Ca2La3Bi3 (space group P63/mcm); r²SCAN+rVV10; electric field gradient Vzz at Ca 1.41 ×10²¹ V/m²; electric field gradient asymmetry η at the calcium nucleus 0.00; magnitude of the Ca quadrupole coupling constant 1.39 MHz; highest ν_NQR(Ca) 0.297 MHz; electric field gradient Vzz at La -5.54 ×10²¹ V/m²; electric field gradient asymmetry η at the lanthanum nucleus 0.44
TiMn3Co4 (space group Im-3m); r2SCAN; electric field gradient Vzz at Ti 0.00 ×10²¹ V/m²; electric field gradient Vzz at Mn 0.96 ×10²¹ V/m²; electric field gradient asymmetry η at the manganese nucleus 0.00; magnitude of the Mn quadrupole coupling constant 7.68 MHz; highest ν_NQR(Mn) 2.30 MHz; electric field gradient Vzz at Co 3.47 ×10²¹ V/m²
MgCrV(PO4)2(OH)2 (space group P-1); r²SCAN+U; electric field gradient Vzz at H 3.60 ×10²¹ V/m²; electric field gradient asymmetry η at the hydrogen nucleus 0.07; magnitude of the H quadrupole coupling constant 0.249 MHz; highest ν_NQR(H) 0.191 MHz; electric field gradient Vzz at P -2.11 ×10²¹ V/m²; electric field gradient asymmetry η at the phosphorus nucleus 0.36
RbTiSn2Cl8 (space group P-1); r²SCAN+U+rVV10; electric field gradient Vzz at Rb 3.38 ×10²¹ V/m²; electric field gradient asymmetry η at the rubidium nucleus 0.07; magnitude of the Rb quadrupole coupling constant 10.9 MHz; highest ν_NQR(Rb) 5.46 MHz; electric field gradient Vzz at Ti 4.63 ×10²¹ V/m²; electric field gradient asymmetry η at the titanium nucleus 0.84